{"compound": "diamond-cubic Ge", "space_group": "Fd-3m, No. 227", "system": "nearest-neighbor P_Ge–Bi_Ge pair, at the measured lattice, charge +1, spin 1/2, about Cs symmetry, nucleus: P with 3 Ge at 2.37 to 2.38 Å and 1 Bi at 2.76 Å, part of the defect and with the most spin", "method": "HSE06", "remark": "this charge is never the stable one; the isotropic part lacks core polarization", "principal ³¹P hyperfine value (smallest in size) [MHz]": 415, "principal ³¹P hyperfine value (middle in size) [MHz]": 416, "principal ³¹P hyperfine value (largest in size) [MHz]": 652}
{"compound": "oxidation of the Ge–Si bond in Ge(OSiH3)3-SiH3 (a cluster model of native-oxide-covered SiGe) by aqueous peracetic acid", "system": "3 further explicit waters, etchant at 1 mol/L, an alternative to the lowest path found, multistep oxidation", "method": "PBE0-D3(BJ)/SMD//B3LYP-D4", "remark": "this method missed its lab check; ωB97M-V's barriers for Ge and SiGe are far above those from measured etch rates", "Gibbs energy barrier at 25 °C (largest rise from the reactants or any minimum reached first) [kJ/mol]": 60.6}
{"compound": "gas-phase protolysis Cu(P(CH3)3)(acac) + HCOOH → Cu(P(CH3)3)(HCOO) + Hacac", "system": "Hacac: acetylacetone (enol), acac: acetylacetonate", "method": "collision-limit rate theory on ωB97M-V//ωB97X-D3(BJ)", "remark": "this method missed its lab check on rates; no saddle was found, and the real rate may be far lower", "log10 of an upper bound on the rate constant in cm³ molecule⁻¹ s⁻¹ (100 °C, high-pressure limit)": -9.7, "log10 of an upper bound on the rate constant in cm³ molecule⁻¹ s⁻¹ (200 °C, high-pressure limit)": -9.6, "log10 of an upper bound on the rate constant in cm³ molecule⁻¹ s⁻¹ (300 °C, high-pressure limit)": -9.5, "log10 of an upper bound on the rate constant in cm³ molecule⁻¹ s⁻¹ (400 °C, high-pressure limit)": -9.4}
{"compound": "[Au(SO4)2(H2O)2]− in water", "system": "square planar, singlet, ligand bound by 2 sulfuryl O; ligand, in any protonation state: sulfate", "method": "ωB97M-V/SMD//B3LYP-D4 with no outer waters", "HOMO energy [eV]": -10.445, "LUMO energy (may be a diffuse state) [eV]": -1.982, "continuum solvation energy [kJ/mol]": -382.8, "dipole moment (about the center of mass) [D]": 20.71}
{"compound": "reaction Ni(EtCp)2* → Ni(cyclo[C(CHCH3)CHCHCHCH])(EtCp)* + H* on Al/Ni-terminated NiAl(110) precovered with 11.0 H per nm²", "system": "1.64 nm² cell", "method": "harmonic transition-state theory on RPBE//rev-vdW-DF2", "remark": "may be too fast, as any rise to the separated fragments isn't counted", "log10 of the reaction probability per collision from the gas (300 °C, if the layer doesn't block it)": -20.3}
{"compound": "OH-terminated α-cristobalite SiO2(101) with 4.9 single Si-OH groups per nm²", "system": "band of the Mg-O stretch of OH2 bonded to Mg (one mode per cell) at the reacting site before the step Mg-O-H* + HfCl4 → Mg-O-HfCl3* + HCl (earlier: MgCp2 binds at O-H and loses Cp as CpH, then H2O replaces the grafted group's Cp with OH, releasing CpH), 1.6 nm² cell", "method": "r2SCAN+rVV10", "remark": "other bonds also changed, which the equation doesn't show; less sure, as it couples to atoms that were held", "share of the named motion in the band [%]": 63}
{"compound": "amorphous Ga2O3 (a-Ga2O3)", "system": "Ga atom (bonded to 4 O; 3.34 Å from the defect) at an O vacancy holding two H (charge 0; as two H on metals; the missing O was bonded to 3 Ga; nearest metals Ga at 1.6 Å, Ga at 2.0 Å, Ga at 2.1 Å, Ga at 3.0 Å and Ga at 3.6 Å)", "method": "r²SCAN", "remark": "such values missed their lab check; a learned potential made the glass", "quadrupole coupling C_Q of ⁷¹Ga [MHz]": -19.8, "field-gradient asymmetry η": 0.71}
{"compound": "clean (001) face of HfO2 in the monoclinic phase", "system": "surface Hf atom (bonded to 4 O, and to O and F of the adsorbate; 0.8 Å below the adsorbate-free surface's top heavy atom) beside intact adsorbed hexafluoroacetylacetone (enol), coverage 0.95 per nm²", "method": "HSE06 ΔSCF on r2SCAN+rVV10 geometries", "remark": "its lab check passed, but had no case like this; the surface is metastable, as it has a lower form; its calibration, in a metal, may not carry over; at best metastable, as a reacted form is lower; a bond of the surface opens; less sure for a transition metal in a compound", "core-level Hf 4f7/2 binding energy (from the vacuum level of the adsorbate-free surface, calibrated to one measured line) [eV]": 22.45}
{"compound": "SiH2Cl2 adsorbed on Si-terminated NbSi2(10-12) precovered with 9.1 Cl per nm²", "system": "1.53 nm² cell", "method": "optB88-vdW//rev-vdW-DF2", "remark": "the same calculation in rev-vdW-DF2 missed its lab check on clean surfaces; the surface itself rearranges; the layer rearranges into a lower form than its reference; an adsorbed state may be short-lived; it may split as it lands; the layer has a lower arrangement that the search missed; the search may have missed a lower arrangement of the layer; may include a further rebuilding of the surface; it binds differently on the clean surface", "change in adsorption energy from the clean surface (positive if weaker) [eV]": 0.31}
{"compound": "rutile SnO2", "system": "C_O, charge +3, spin 1/2, about C1 symmetry, nucleus: O with 3 Sn at 2.04 to 2.06 Å, 2.67 Å from the atom with the most spin", "method": "PBEsol on HSE06 geometries", "remark": "this charge is never the stable one; a lower, rearranged state exists", "isotropic ¹⁷O hyperfine coupling a [MHz]": -20.8, "axial ¹⁷O hyperfine coupling b (A∥ = a + 2b) [MHz]": -8.86, "quadrupole coupling eQVzz/h of ¹⁷O [MHz]": 6.43, "net spin on the atom (in its Voronoi cell) [electrons]": 0.057}
{"compound": "diamond (C)", "system": "Pd_C, net spin 2 μB at charge 0 and 3 μB at charge -1", "method": "HSE06", "remark": "the spin is unsure; such energies were too low in their lab check", "vertical emission energy if radiative (electron capture at charge 0) [eV]": 1.64, "vertical photoionization energy (electron release from charge -1) [eV]": 2.05, "vertical emission energy if radiative (hole capture at charge -1) [eV]": 3.24, "vertical photoionization energy (hole release from charge 0) [eV]": 3.66}
{"compound": "hexagonal BN", "system": "nearest-neighbor O_N–O_N pair, at the measured lattice, charge 0", "method": "r²SCAN", "remark": "such values missed their lab check, which had only other elements", "initial-state B 1s binding-energy shift from the perfect crystal (one atom 1.6 Å from the defect's centre) [eV]": 0.33, "initial-state B 1s binding-energy shift from the perfect crystal (one atom 1.7 Å from the defect's centre) [eV]": 0.61, "initial-state B 1s binding-energy shift from the perfect crystal (one atom 1.9 Å from the defect's centre) [eV]": 0.99, "initial-state B 1s binding-energy shift from the perfect crystal (one atom 2.4 Å from the defect's centre) [eV]": 0.57, "initial-state B 1s binding-energy shift from the perfect crystal (one atom 3.1 Å from the defect's centre, the lower in value of 2 sorts there) [eV]": -0.79, "initial-state B 1s binding-energy shift from the perfect crystal (one atom 3.1 Å from the defect's centre, the higher in value of 2 sorts there) [eV]": 0.64}
{"compound": "the second intermediate in the aqueous cleavage of the Si-Si bond of Si(SiH3)(OH)2-SiH3 (a cluster model of silicon) by HF2⁻", "system": "1 further explicit water, etchant at 1 mol/L, associative path; at this point: with the bond broken and a new group on the center", "method": "B3LYP-D4/C-PCM", "Si-Si distance (bond to the leaving group) [Å]": 4.236, "Si-F distance (new bond) [Å]": 1.624, "angle between the new bond and the bond to the leaving group [degrees]": 135}
{"compound": "amorphous InGaO_x (In/Ga = 2/1)", "system": "In atom (bonded to 5 O; 3.21 Å from the defect) at an O vacancy (charge 0; the missing O was bonded to 1 In and 2 Ga; nearest metals In at 1.5 Å, Ga at 1.9 Å, In at 3.2 Å, Ga at 3.2 Å and Ga at 3.4 Å)", "method": "r²SCAN", "remark": "such values missed their lab check, which had only other elements; a learned potential made the glass; includes a lasting rearrangement of the glass", "quadrupole coupling C_Q of ¹¹⁵In [MHz]": -204, "field-gradient asymmetry η": 0.27}
{"compound": "reaction CoCp(CO)2(g) + 2 SiH4(g) → CoSi2(s) + CH3CCH(g) + C2H2(g) + 2 CO(g) + 7/2 H2(g)", "method": "optB88-vdW//rev-vdW-DF2", "remark": "this method missed its lab check, putting depositions too far uphill", "electronic reaction energy [eV]": 3.43, "reaction free energy with each gas at 1 bar (200 °C) [eV]": 0.23, "reaction free energy with each gas at 1 bar (300 °C) [eV]": -0.38, "reaction free energy with each gas at 1 bar (400 °C) [eV]": -0.99}
{"compound": "outward migration of fluorine at Pd(111)", "system": "the most weakly bound atom of an adsorbed layer of 5.0 F atoms/nm² (3 per cell), with the others left on the surface, from its most stable site 2.15 to 4.3 Å deep to that on the surface", "method": "r2SCAN+rVV10 + harmonic transition-state theory on rescaled rev-vdW-DF2 geometries and vibrations", "remark": "not checked against measurements; a host atom moved far off its site; the saddle leads to a state with a displaced host atom", "log10 of the rate constant in s⁻¹ (200 °C)": 4.6, "log10 of the rate constant in s⁻¹ (300 °C)": 6.1, "log10 of the rate constant in s⁻¹ (400 °C)": 7.1}
{"compound": "MgZn3Se4", "space_group": "P-43m", "system": "B on Mg's site, an ordered alloy", "method": "HSE06", "distance from the B atom to its nearest neighbour, Se (charge +1) [Å]": 2.12, "displacement of the B atom from the lattice site (charge +1) [Å]": 0.04}
{"compound": "amorphous In-Ga oxide (In:Ga = 1:5)", "system": "Ga atom (neighbours O at 1.90, 1.90, 1.95 and 2.05 Å; H at 1.66 Å; nearest metal Ga at 2.86 Å; 1.66 Å from the defect) at an O vacancy holding two H (charge 0; as two H on metals; the missing O was bonded to 3 Ga; nearest metals Ga at 2.0 Å, Ga at 2.1 Å, Ga at 2.5 Å, Ga at 3.4 Å and In at 3.5 Å)", "method": "LAK ΔSCF on r2SCAN geometries", "remark": "not checked against measurements; a learned potential made the glass", "core-level Ga 2p binding-energy shift (relative to its element's mean in the defect-free film) [eV]": -0.23}
{"compound": "amorphous In-Ga-Zn oxide (In:Ga:Zn = 1:1:4)", "system": "O atom (bonded to 1 Ga and 3 Zn; 3.90 Å from the defect) at an O vacancy with one H 3.0 Å away (charge -1; as H on metal; the missing O was bonded to 1 In and 2 Zn; the metals nearest to the vacant site are In at 1.5 Å, Zn at 1.7 Å, Zn at 2.6 Å, Ga at 3.1 Å and Zn at 3.1 Å)", "method": "r²SCAN", "remark": "such values missed their lab check; a learned potential made the glass; metals trap two of the electrons, and in HSE06 such forms are almost never as stable as charge +1", "quadrupole coupling C_Q of ¹⁷O [MHz]": -2.50, "field-gradient asymmetry η": 0.69}
{"compound": "cubic TaC", "space_group": "Fm-3m, No. 225", "system": "free-standing 1.04 nm diameter [110] nanowire, 24 atoms per repeat, as Ta12C12", "method": "PBEsol on rescaled r2SCAN geometries", "remark": "this method missed its lab check on elements' work functions", "work function [eV]": 4.65}
{"compound": "a Si vacancy near the interface of ZrO2/SiO2 on Si(001)", "system": "7.2 Å into the Si from interface 1, the upper (001) face of Si against SiO2, at a site bonded to 4 Si", "method": "TASK", "remark": "one site in one model; a nearby site is lower; a lower state of another sort isn't counted; the defect moves or rebonds away from this site; the same calculation in HSE06 missed its lab check", "effective correlation energy U (charge 0) [eV]": 0.38}
{"compound": "ZB GaAs", "system": "Ti_Ga, charge -1, spin 1, about Td symmetry, nucleus: Ga with 4 As at 2.42 to 2.47 Å, 4.03 Å from the atom with the most spin, mean of 12 alike", "method": "r2SCAN on HSE06 geometries", "remark": "the isotropic part lacks core polarization; in a test radical the isotropic part was over 25% off the all-electron value", "isotropic ⁶⁹Ga hyperfine coupling a [MHz]": 70.1, "axial ⁶⁹Ga hyperfine coupling b (A∥ = a + 2b) [MHz]": 1.23}
{"compound": "silicon (111) surface, initially bare with a (2×2) adatom and rest-atom structure, with 10.4 × 10¹⁴ Br atoms/cm² adsorbed", "system": "removal of one surface atom as SiBr4(g), 1.53 nm² cell", "method": "rev-vdW-DF2//r2SCAN+rVV10", "remark": "not checked against measurements; a rebuilt layer, which a real surface needn't reach; an upper bound", "removal energy (at the easiest site found, with any ligands taken from the surface) [eV]": 0.44}
{"compound": "amorphous Ga-Zn oxide (Ga:Zn = 2:1)", "system": "Zn atom (bonded to 4 O; 3.64 Å from the defect) at an O vacancy holding one H (charge -1; as H on metal; the missing O was bonded to 3 Ga; nearest metals Ga at 1.6 Å, Ga at 1.7 Å, Ga at 2.2 Å, Zn at 3.3 Å and Ga at 3.5 Å)", "method": "HSE06 on r2SCAN geometries", "remark": "such values missed their lab check; a learned potential made the glass; metals trap two of the electrons", "quadrupole coupling C_Q of ⁶⁷Zn [MHz]": -16.0}